When InGaAlP3 [Cc] is calculated with GFN1-xTB (tight binding) (remark: without LO-TO splitting), the top optical phonon is 404 cm-1. When CdGaAsSe [R3m] is calculated with r2SCAN, the density is 5.464 g/cm³, the mean distance to the nearest neighbour is 2.503 Å, the lattice constant a is 4.118 Å, the lattice constant c is 20.86 Å and the mean distance from the Ga site to its 4 nearest neighbours is 2.481 Å.